Simulation summary

Crystal & Symmetry & Case & Functional & Remark & Result & measured \\
\hline
Hf$_2$SnO$_6$ & P$\bar{3}$1m, no. 162 & - & WC & - & volume per atom 12.2 Å³/atom & - \\
ordered Sc$_{0.5}$Al$_{0.5}$N & P$\bar{4}$m2, no. 115 & +1% isotropic strain within the (110) plane & r2SCAN & - & E(ε) − E(0) 1.196 meV/atom; average in-plane normal stress (+ tensile, − compressive) 1.607 GPa & - \\
NaCl-type HfC & - & - & r2SCAN & - & Hill-averaged Poisson ratio 0.191; polycrystalline longitudinal elastic wave velocity v$_l$ 6.374 km/s; v$_t$ (polycrystal) 3.940 km/s; θ$_D$^el 558.4 K & Poisson's ratio 0.17 (rock salt), Debye temperature 461 K (NaCl type, 298 K, diffraction, X-ray Debye-Waller factors) \\
As$_2$O$_2$Se & I4/mmm, no. 139 & - & PBEsol & - & E$_f$ -0.59 eV/atom & - \\
Be$_5$ZnO$_6$ & P31m, no. 157 & - & r2SCAN & - & theoretical density 3.786 g/cm³; mean distance to the closest neighbouring atom 1.664 Å; unit-cell edge length a 4.824 Å; lattice parameter c 4.493 Å; average distance from Be to its 4 nearest neighbors 1.659 Å; average distance from Zn to its 4 nearest neighbors 1.940 Å & - \\
Ba$_4$Ge$_2$SeS$_7$ & P1, no. 1 & - & PET-OMat-S (machine-learned potential) & - & volume per atom 29.5 Å³/atom & - \\
TiSnS$_4$ & P3m1, no. 156 & -1% isotropic strain within the (0001) plane & r²SCAN+D3(BJ) & - & computed minimum direct band gap 0.769 eV & - \\
stannite Cu$_2$MnSnSe$_4$ & I$\bar{4}$2m, no. 121 & -1% isotropic strain within the (001) plane & N12 & - & volume per atom 22.8 Å³/atom & - \\
Cs3Rb3Cl2Br4 & C2 & - & r2SCAN & - & CBM effective mass 0.40 m_0 & - \\
Cs$_2$KYCl$_6$ & Fm$\bar{3}$m, no. 225 & keeping the Cs$_2$KScCl$_6$ lattice & r2SCAN & without LO-TO splitting & highest phonon wavenumber at q = 0 (without LO–TO splitting) 311 cm^-1 & - \\
CrB & Pnma, no. 62 & - & HSE06 & - & computed E$_g$ 0.00 eV & CrB (orthorhombic, Bf type, Cmcm): band gap 0 eV (metallic, no gap) \\
tetragonal HfO$_2$ & - & - & r2SCAN & doubtful: two programs disagree under PBEsol & static relative permittivity 120.6 & HfO2 (phase not stated): static permittivity 25 (298 K) \\